First-principles data

a-HfO2/ML-WSe2, mean line of the regular Se atoms inside the monolayer WSe2 in a stack by PBEsol ΔSCF on HSE06+D3(BJ) geometries (remark: one small model of the interface) => difference of the Se 3d binding energy from that of gaseous H2Se (the solid's counted from the valence band maximum of monolayer WSe2, and the gas's from the vacuum level) -8.11 eV